DFT results

monoclinic Si3Sn (P2_1/m), point defect Ga_Sn, sublattice concentration 1/8 | r2SCAN meta-GGA | a: 6.666 Å | cell length b: 3.901 Å | unit-cell parameter c: 7.034 Å | mean distance between the dopant and its 4 nearest neighbours: 2.475 Å | relative change in volume per atom: -1.556 %
monoclinic Ni3Pt (C2/m) | DFT (PBE) | DOS near E_F (about ±0.2 eV): 1.571 states/eV per atom | electron spin polarization in an energy window around E_F: -72.76 % | largest on-site spin moment: 0.741 Bohr magnetons
24R-CSi | DFT (PBEsol) | a: 3.081 Å | unit-cell parameter c: 60.44 Å [expt.: a = 3.073, c = 67.86 Å (27R)]
FeIrMn2 (Fm-3m) | DFT (PBE) | a: 5.871 Å